r2SCAN gives Ca5O13V3 (P-6) a self-trapping energy E_ST of a hole of 1.28 eV and a hole polaron level depth (ε_pol − E_VBM) of 2.35 eV.

r2SCAN predicts that O4Sr5Te (Cmmm) has a self-trapping energy E_ST of a hole of 0.04 eV and a hole polaron level depth (ε_pol − E_VBM) of 0.58 eV.

r2SCAN gives TlBaSnTaO6 (F-43m) a self-trapping energy E_ST of a hole of 0.30 eV and a hole polaron level depth (ε_pol − E_VBM) of 1.14 eV.

r2SCAN gives Mg2O4Si (Pmma) a self-trapping energy E_ST of a hole of 0.75 eV and a hole polaron level depth (ε_pol − E_VBM) of 1.81 eV.

r2SCAN predicts that KGaO2 (Pbca) has a self-trapping energy E_ST of a hole of 0.78 eV and a hole polaron level depth (ε_pol − E_VBM) of 1.98 eV.

r2SCAN predicts that Al11Ga4Li5N10O10 (Pmc2_1) (remark: no self-trapped carrier was found) has a self-trapping energy E_ST of a hole of 0.00 eV.

r2SCAN gives Sr2Si3O8 (P21/c) a self-trapping energy E_ST of a hole of 1.37 eV, a hole polaron level depth (ε_pol − E_VBM) of 2.99 eV and a depth of the small hole polaron state localised on oxygen of 2.99 eV.

r2SCAN+rVV10 predicts that hexagonal TeZn (P6_3mc) (remark: no self-trapped carrier was found) has a self-trapping energy E_ST of a hole of 0.00 eV.

r2SCAN predicts that FH5K6S4Si2 (P2_1) has a self-trapping energy E_ST of a hole of 1.03 eV and a hole polaron level depth (ε_pol − E_VBM) of 2.05 eV.

r2SCAN+rVV10 predicts that As4K12O17 (P1) has a self-trapping energy E_ST of a hole of 1.43 eV and a hole polaron level depth (ε_pol − E_VBM) of 2.86 eV.

r2SCAN predicts that Ca2O6Sr (C2/c) has a self-trapping energy E_ST of a hole of 0.93 eV and a hole polaron level depth (ε_pol − E_VBM) of 2.28 eV.

r2SCAN gives Cl4K2Sn (Cc) a self-trapping energy E_ST of a hole of 1.31 eV and a hole polaron level depth (ε_pol − E_VBM) of 2.89 eV.

r2SCAN gives O6ScY3 (R-3) a self-trapping energy E_ST of a hole of 0.48 eV and a hole polaron level depth (ε_pol − E_VBM) of 1.46 eV.

r2SCAN gives Nb4O11 (P1) a self-trapping energy E_ST of a hole of 0.99 eV and a hole polaron level depth (ε_pol − E_VBM) of 2.01 eV.

r2SCAN+rVV10 gives CO3Rb2 (P2_1/c) a self-trapping energy E_ST of a hole of 0.83 eV and a hole polaron level depth (ε_pol − E_VBM) of 1.75 eV.

r2SCAN gives BiMg2O6Ta (R3) a self-trapping energy E_ST of a hole of 0.74 eV and a hole polaron level depth (ε_pol − E_VBM) of 1.69 eV.

r2SCAN gives Cl3FGa4H8O8 (P1) a self-trapping energy E_ST of a hole of 1.45 eV and a hole polaron level depth (ε_pol − E_VBM) of 3.76 eV.

r2SCAN gives BiCaMgO6Ta (P2_1) a self-trapping energy E_ST of a hole of 0.66 eV and a hole polaron level depth (ε_pol − E_VBM) of 1.53 eV.

r2SCAN predicts that CdF3H2NZn (Pmn2_1) has a self-trapping energy E_ST of a hole of 1.22 eV and a hole polaron level depth (ε_pol − E_VBM) of 2.68 eV.

r2SCAN+rVV10 predicts that Cs2GeCl4 (Pnma) has a self-trapping energy E_ST of a hole of 1.17 eV and a hole polaron level depth (ε_pol − E_VBM) of 2.64 eV.

r2SCAN gives B12BeH12 (P4_2/m) a self-trapping energy E_ST of a hole of 0.24 eV and a hole polaron level depth (ε_pol − E_VBM) of 1.11 eV.

r2SCAN predicts that Ba2O6WZn (Fm-3m) has a self-trapping energy E_ST of a hole of 0.47 eV and a hole polaron level depth (ε_pol − E_VBM) of 1.59 eV.

r2SCAN gives KLiCuPO4 (P32) a self-trapping energy E_ST of a hole of 1.42 eV and a hole polaron level depth (ε_pol − E_VBM) of 2.68 eV.

r2SCAN+rVV10 gives F6SiSn (C2/c) a self-trapping energy E_ST of a hole of 1.63 eV and a hole polaron level depth (ε_pol − E_VBM) of 3.83 eV.

r2SCAN predicts that F48GeMg7Sn8 (R-3) has a self-trapping energy E_ST of a hole of 1.65 eV and a hole polaron level depth (ε_pol − E_VBM) of 3.17 eV.

r2SCAN predicts that Rb2TeO4 (C2/m) has a self-trapping energy E_ST of a hole of 0.95 eV and a hole polaron level depth (ε_pol − E_VBM) of 2.57 eV.

r2SCAN gives BrClF4Rb2Te (P-1) a self-trapping energy E_ST of a hole of 0.97 eV and a hole polaron level depth (ε_pol − E_VBM) of 2.44 eV.

r2SCAN predicts that Li15CuAl16O32 (R-3m) has a self-trapping energy E_ST of a hole of 1.28 eV and a hole polaron level depth (ε_pol − E_VBM) of 2.53 eV.